Computed values

Task: estimate the MACE-MPA-0 (machine-learned potential) result for Al6Fe4Cr (space group Immm, #71).
Answer: bulk modulus 109 GPa

Task: estimate the r2SCAN+rVV10 result for the (010) surface of Al4Ni4CoTi (space group Cm, #8) (6.1 Å film).
Answer: work function 4.8 eV

Q: What does DFT (PBEsol) give for SnGe3 (space group Imm2, #44)?
A: The density of states within about 0.2 eV of the Fermi level is 0.071 states/eV per atom.

Task: estimate the DFT (PBEsol) result for Cu2Ru10WMo3 (space group Imm2, #44).
Answer: bulk modulus 311 GPa

Q: What does DFT (r2SCAN) give for a substitutional manganese impurity at the tantalum site in Al2Ta (space group Pnma, #62) (1 in 8)?
A: The lattice constant a is 5.654 Å, the lattice constant b is 3.834 Å, the lattice constant c is 8.786 Å, the mean distance from the doped site to its 12 nearest neighbours is 2.813 Å and the change in volume per atom is -0.804 %.

Q: What does DFT (r2SCAN) give for a substitutional arsenic impurity at the sulfur site (site 6 of 6) in Sn4TaS6Se4 (space group P3m1, #156) (1 in 18) (remark: doubtful: it includes the strain energy of another functional's geometry)?
A: The substitution energy is 2.0 eV.

Task: estimate the HSE12s result for the (10-11) surface of NbTa6 (space group R-3, #148) (8.2 Å film).
Answer: calculated band gap 0.0 eV

Q: What does DFT (PBEsol) give for the (010) surface of InCu3Ag2 (space group Cm, #8) (9.1 Å film)?
A: The work function is 4.3 eV.

Q: What does TASK give for V substituting for Si in 3C-SiC (space group F-43m) (1 in 27) (remark: doubtful: the run may have ended in a false, metastable or unconverged electronic or spin state)?
A: The calculated widest gap near the Fermi level is 1.496 eV and the calculated gap between filled and empty levels is 0.000 eV.
In experiments on undoped SiC (3C, F-43m), the band gap is 2.39 eV.

Task: estimate the DFT (r2SCAN) result for the (110) surface of IrTaHf2 (space group P4/mmm, #123) (6.9 Å film).
Answer: surface energy 2.2 J/m²

Task: estimate the AM05 result for AlMo2V3 (space group P4/mmm, #123).
Answer: calculated band gap 0.0 eV

Q: What does DFT (r2SCAN) give for a neutral lutetium vacancy in TiLu2O5 (space group C2/c, #15) (32-atom cell)?
A: The net spin moment of the cell is 3 μB and the largest spin moment on one atom is 0.778 μB.

Q: What does DFT (r2SCAN) give for the (110) surface of AgNa2Cl3 (space group I4/mmm, #139) (11.1 Å film)?
A: The surface energy is 0.2 J/m².

Q: What does DFT (r2SCAN) give for Ni substituting for Cu in ZrRh2Cu (space group Fm-3m) (1 in 8)?
A: The density of states within about 0.4 eV of the Fermi level is 0.680 states/eV per atom, the spin polarisation near the Fermi level is -13.26 %, the net spin moment of the cell is 2.45 μB and the largest spin moment on one atom is 1.123 μB.

Q: What does HSEsol+SOC give for the (100) surface of SnSr2Sb2 (space group P4/mbm, #127) (8.2 Å film)?
A: The density of states within about 0.2 eV of the Fermi level is 0.458 states/eV per atom.

Task: estimate the DFT (LDA) result for the (001) surface of Sc4BBi2 (space group I4/mmm, #139) (7.5 Å film).
Answer: density of states within about 0.2 eV of the Fermi level 0.807 states/eV per atom

Q: What does DFT (r2SCAN) give for a substitutional gold impurity at the rhodium site in RhZrP (space group Pnma, #62) (1 in 8)?
A: The density of states within about 0.4 eV of the Fermi level is 0.393 states/eV per atom.

Task: estimate the rev-vdW-DF2 result for W substituting for Se (site 1 of 3) in HfSe3 (space group P21/m) (1 in 24) (remark: doubtful: it includes the strain energy of another functional's geometry).
Answer: substitution energy 1.7 eV

Q: What does TM give for Tl2NaKCl8 (space group I-4, #82)?
A: The energy of mixing from KTlCl4 and NaTlCl4 in the I41/a structure is 6.081 meV/atom.

Q: What does DFT (r2SCAN) give for Hg4PdZr3 (space group I4/mmm, #139)?
A: The volume is 21 Å³ per atom.

Task: estimate the AM05 result for the (100) surface of In2AuNi2 (space group P4/mbm, #127) (13.7 Å film).
Answer: density of states within about 0.2 eV of the Fermi level 0.570 states/eV per atom

Q: What does DFT (r2SCAN) give for a neutral manganese vacancy in MnTiO4 (space group P2/c, #13) (24-atom cell, from the pure elements) (remark: not the ground state)?
A: The formation energy is 11.0 eV.

Q: What does vdW-DF give for a substitutional rhenium impurity at the silicon site (site 1 of 2) in α-Si3N4 (space group P31c, #159) (1 in 12) (remark: doubtful: it includes the strain energy of another functional's geometry)?
A: The substitution energy is 5.0 eV.

Q: What does hybrid DFT (HSE06) give for the (010) surface of GaIn3N2As2 (space group Cm, #8) (7.7 Å film)?
A: The calculated band gap is 1.4 eV.